YGd3O6 (R-3); DFT-r2SCAN; C11 231 GPa; C12 87.8 GPa; C13 113 GPa; C33 192 GPa; C44 57.7 GPa; C14 -0.5 GPa
AgMnLaGe2 (I-4m2); DFT-r2SCAN; ε1 at 633 nm 6.3; ε″(633 nm) 17